Within r²SCAN+rVV10, the etch step *TiCl + HCl(g) → *TiCl-Cl + H (on 1 O) (HCl splitting its H-Cl bond; once the site has reacted with 1 HCl) on pristine tetragonal SrTiO3(001) with TiO2 termination (surface unit cell of 1.21 nm²) (remark: the saddle covers only a later part of the step; the saddle may be that of another motion) is found to have a r(Ti-Cl) at the TS, bond formed of 2.73 angstrom, a chlorine-hydrogen distance in the transition-state geometry, for the bond that breaks of 1.28 angstrom and a lower limit of the imaginary vibrational frequency at the transition state of 148 cm⁻¹.